r²SCAN gives NbAg2Au2 (Cm, No. 8) a ρ of 13.47 g cm⁻³, an average distance from each atom to its closest neighbor of 2.805 angstrom, a cell parameter a of 9.062 angstrom, a lattice parameter b of 4.213 angstrom, a unit-cell parameter c of 6.390 angstrom and a lattice angle β of the conventional cell of 134.8 degrees.
HSE predicts that Ba2Sr2AsSbI2 (P2/m, No. 10) has a ρ of 4.476 g cm⁻³, an average distance from each atom to its closest neighbor of 3.323 angstrom, a cell parameter a of 8.410 angstrom, a lattice parameter b of 4.850 angstrom, a unit-cell parameter c of 8.622 angstrom and a lattice angle β of the conventional cell of 108.2 degrees.
r²SCAN gives AuO (P4_2/mmc, No. 131) a ρ of 11.68 g cm⁻³, an average distance from each atom to its closest neighbor of 2.148 angstrom, a cell parameter a of 3.372 angstrom, a unit-cell parameter c of 5.327 angstrom and a mean distance d_avg of the 4 nearest atoms from the Au site of 2.148 angstrom.
r²SCAN predicts that Fr2KLaI6 (Fm-3m, No. 225) has a ρ of 4.218 g cm⁻³, an average distance from each atom to its closest neighbor of 3.453 angstrom, a cell parameter a of 12.97 angstrom and a mean distance d_avg of the 6 nearest atoms from the La site of 3.146 angstrom.
r²SCAN gives NbV4Ge (Cmmm) a ρ of 7.156 g cm⁻³, an average distance from each atom to its closest neighbor of 2.577 angstrom, a cell parameter a of 4.274 angstrom, a lattice parameter b of 12.47 angstrom, a unit-cell parameter c of 3.216 angstrom and an average distance from V to its 8 nearest neighbors of 2.641 angstrom.
r2SCAN+D3(BJ) predicts that In2Ga2S3Te (Cm, No. 8) has a ρ of 4.718 g cm⁻³, an average distance from each atom to its closest neighbor of 2.429 angstrom, a cell parameter a of 16.34 angstrom, a lattice parameter b of 3.863 angstrom, a unit-cell parameter c of 6.675 angstrom and a lattice angle β of the conventional cell of 97.77 degrees.
r²SCAN gives TiSiS4 (I4_1/amd, No. 141) a ρ of 2.924 g cm⁻³, an average distance from each atom to its closest neighbor of 2.182 angstrom, a cell parameter a of 7.964 angstrom, a unit-cell parameter c of 7.315 angstrom and an average distance from Ti to its 8 nearest neighbors of 2.564 angstrom.
r²SCAN gives BaLaAu2As2 (P-3m1, No. 164) a ρ of 8.803 g cm⁻³, an average distance from each atom to its closest neighbor of 2.842 angstrom, a cell parameter a of 4.475 angstrom, a unit-cell parameter c of 8.918 angstrom and a mean distance d_avg of the 3 nearest atoms from the Au site of 2.597 angstrom.
HSE gives NiZrF6 (Fm-3m) (+1.5% biaxial strain in the (001) plane) a ρ of 3.312 g cm⁻³, an average distance from each atom to its closest neighbor of 2.006 angstrom, a minimum first-shell coordination distance d_min of Zr of 2.006 angstrom, a maximum first-shell Zr–neighbour separation r_max of 2.020 angstrom and a strain perpendicular to the (001) plane of -0.411 %.
r²SCAN gives LiHfNO (P-6m2, No. 187) a ρ of 7.600 g cm⁻³, an average distance from each atom to its closest neighbor of 2.083 angstrom, a cell parameter a of 3.607 angstrom, a unit-cell parameter c of 4.177 angstrom and a mean distance d_avg of the 5 nearest atoms from the Hf site of 2.085 angstrom.
r²SCAN gives Cu3CdZn2S6 (P3m1, No. 156) a ρ of 4.501 g cm⁻³, an average distance from each atom to its closest neighbor of 2.301 angstrom, a cell parameter a of 3.752 angstrom, a unit-cell parameter c of 18.95 angstrom and a mean distance d_avg of the 4 nearest atoms from the S site of 2.326 angstrom.
HSE predicts that Li2Pb2S3 (C2/m) has a ρ of 5.360 g cm⁻³, an average distance from each atom to its closest neighbor of 2.495 angstrom, a cell parameter a of 13.44 angstrom, a lattice parameter b of 4.160 angstrom, a unit-cell parameter c of 6.595 angstrom and a lattice angle β of the conventional cell of 118.2 degrees.
HSE gives indium phosphide (P4_2/mnm, No. 136) a ρ of 4.470 g cm⁻³, an average distance from each atom to its closest neighbor of 2.536 angstrom, a cell parameter a of 7.199 angstrom, a unit-cell parameter c of 4.180 angstrom and a mean distance d_avg of the 4 nearest atoms from the In site of 2.560 angstrom. In experiments on InP (F-43m), the density is 4.79 g/cm³ (theoretical density).
r²SCAN gives TaMoRu4Pt2 (I4/mmm, No. 139) a ρ of 15.31 g cm⁻³, an average distance from each atom to its closest neighbor of 2.729 angstrom, a cell parameter a of 5.521 angstrom, a unit-cell parameter c of 7.627 angstrom and a mean distance d_avg of the 12 nearest atoms from the Mo site of 2.739 angstrom.
GGA-PBEsol gives BaP2 (I4_1/amd, No. 141) a ρ of 4.611 g cm⁻³, an average distance from each atom to its closest neighbor of 2.602 angstrom, a cell parameter a of 3.967 angstrom, a unit-cell parameter c of 18.24 angstrom and an average first-shell bond length around the P site of 2.250 angstrom.
HSE predicts that CsZnAs (Cmcm, No. 63) has a ρ of 4.835 g cm⁻³, an average distance from each atom to its closest neighbor of 2.932 angstrom and an average distance from As to its 3 nearest neighbors of 2.472 angstrom.
r2SCAN+rVV10 predicts that BaCa2I6 (R-3m, No. 166) has a ρ of 4.136 g cm⁻³, an average distance from each atom to its closest neighbor of 3.242 angstrom, a cell parameter a of 4.648 angstrom, a unit-cell parameter c of 63.02 angstrom and a mean distance d_avg of the 6 nearest atoms from the Ca site of 3.169 angstrom.
r²SCAN predicts that AuB3 (P-6m2, No. 187) has a ρ of 10.10 g cm⁻³, an average distance from each atom to its closest neighbor of 1.843 angstrom, a cell parameter a of 2.980 angstrom, a unit-cell parameter c of 4.907 angstrom and a mean distance d_avg of the 8 nearest atoms from the Au site of 2.419 angstrom.
r²SCAN gives Cs2PdTe2 (Immm, No. 71) a ρ of 5.337 g cm⁻³, an average distance from each atom to its closest neighbor of 3.145 angstrom, a cell parameter a of 4.096 angstrom, a lattice parameter b of 8.430 angstrom, a unit-cell parameter c of 11.31 angstrom and a mean distance d_avg of the 2 nearest atoms from the Te site of 2.678 angstrom.
r²SCAN predicts that Sc2GaP (Cmcm) has a ρ of 4.065 g cm⁻³, an average distance from each atom to its closest neighbor of 2.552 angstrom, a cell parameter a of 3.854 angstrom, a lattice parameter b of 21.04 angstrom, a unit-cell parameter c of 3.840 angstrom and an average first-shell bond length around the Sc site of 2.787 angstrom.
r²SCAN predicts that AgRh4Ti5 (P4/mmm, No. 123) has a ρ of 8.288 g cm⁻³, an average distance from each atom to its closest neighbor of 2.688 angstrom, a cell parameter a of 2.944 angstrom, a unit-cell parameter c of 17.54 angstrom and a mean distance d_avg of the 8 nearest atoms from the Ag site of 2.894 angstrom.
HSE gives YIn3GaN5 (R3m, No. 160) a ρ of 6.279 g cm⁻³, an average distance from each atom to its closest neighbor of 2.105 angstrom, a cell parameter a of 3.496 angstrom, a unit-cell parameter c of 42.95 angstrom and a mean distance d_avg of the 4 nearest atoms from the Y site of 2.208 angstrom.
GGA-PBEsol predicts that Mg2Sc6NO (Fm-3m, No. 225) has a ρ of 3.259 g cm⁻³, an average distance from each atom to its closest neighbor of 2.403 angstrom, a cell parameter a of 8.921 angstrom and a mean distance d_avg of the 6 nearest atoms from the N site of 2.210 angstrom.
r2SCAN+D3(BJ) predicts that P4SeS (P-1, No. 2) has a ρ of 3.199 g cm⁻³, an average distance from each atom to its closest neighbor of 2.215 angstrom, a cell parameter a of 6.218 angstrom, a lattice parameter b of 6.222 angstrom, a unit-cell parameter c of 7.608 angstrom and an average distance from Se to its 2 nearest neighbors of 2.323 angstrom.